formula	system	theory	remark	lowest segregation energy, referenced to a substitutional site in bulk TiSi$_2$ (negative values favour segregation) [eV]
B substituting for Si at the coincidence interface of C54 TiSi2(001) with bcc Ta(110)	one solute atom per 1.18 nm², matched at 6:15 surface cells, rotated by 10.7°, Ta strained by 1.6% and 0.2%, with a the shortest axis and c the longest	DFT (r2SCAN)	not checked against measurements; an idealized interface, with no sites tried inside the Ta; may depend strongly on the coverage	-1.73